{"compound": "ZnCo2HfO6", "space_group": "No. 146", "method": "r²SCAN+U", "crystal density [g/cc]": 7.58, "decomposition energy ΔE_d (compound minus competing phases) [meV/atom]": 166}
{"compound": "copper germanate", "space_group": "No. 62", "method": "r²SCAN+U+rVV10", "crystal density [g/cc]": 5.85, "decomposition energy ΔE_d (compound minus competing phases) [meV/atom]": 131, "experimental value": "CuGeO3 (Pmma): density 5.1 g/cm³ (300 K)"}
{"compound": "molybdenum(V) sulfide", "space_group": "No. 1", "method": "r²SCAN", "crystal density [g/cc]": 3.98, "decomposition energy ΔE_d (compound minus competing phases) [meV/atom]": 4, "atomization energy per atom [eV atom⁻¹]": 4.55}
{"compound": "Cs2TlGaO4", "space_group": "I-4", "method": "r²SCAN+rVV10", "crystal density [g/cc]": 6.46, "decomposition energy ΔE_d (compound minus competing phases) [meV/atom]": 17, "atomization energy per atom [eV atom⁻¹]": 3.87}
{"compound": "LuAg3Br6", "space_group": "No. 12", "method": "r²SCAN+rVV10", "crystal density [g/cc]": 5.96, "decomposition energy ΔE_d (compound minus competing phases) [meV/atom]": 33, "atomization energy per atom [eV atom⁻¹]": 3.35}
{"compound": "Li8Ti5Mn3Co8Ge8", "space_group": "No. 217", "method": "r²SCAN", "crystal density [g/cc]": 6.48, "decomposition energy ΔE_d (compound minus competing phases) [meV/atom]": 82, "atomization energy per atom [eV atom⁻¹]": 3.95, "density of states at the Fermi level [per eV per atom]": 0.24}
{"compound": "CaCu3Ni2W2O12", "space_group": "Pn-3", "method": "r²SCAN", "crystal density [g/cc]": 7.32, "decomposition energy ΔE_d (compound minus competing phases) [meV/atom]": 45, "atomization energy per atom [eV atom⁻¹]": 5.42}
{"compound": "Sr4O2(SO4)S", "space_group": "C222", "method": "r²SCAN", "crystal density [g/cc]": 3.68, "decomposition energy ΔE_d (compound minus competing phases) [meV/atom]": 252, "atomization energy per atom [eV atom⁻¹]": 4.87}
{"compound": "SmBe2ScS5", "space_group": "No. 8", "method": "r²SCAN+rVV10", "crystal density [g/cc]": 3.80, "decomposition energy ΔE_d (compound minus competing phases) [meV/atom]": 42}
{"compound": "Sc3RuC4", "space_group": "No. 71", "method": "r²SCAN", "crystal density [g/cc]": 5.13, "decomposition energy ΔE_d (compound minus competing phases) [meV/atom]": -93, "atomization energy per atom [eV atom⁻¹]": 6.69, "density of states at the Fermi level [per eV per atom]": 0.32}
{"compound": "Ca2TiF6", "space_group": "No. 139", "method": "r²SCAN+U", "crystal density [g/cc]": 3.51, "decomposition energy ΔE_d (compound minus competing phases) [meV/atom]": 11}
{"compound": "NbNF2", "space_group": "No. 62", "method": "r²SCAN+rVV10", "crystal density [g/cc]": 4.68, "decomposition energy ΔE_d (compound minus competing phases) [meV/atom]": 76, "atomization energy per atom [eV atom⁻¹]": 5.73}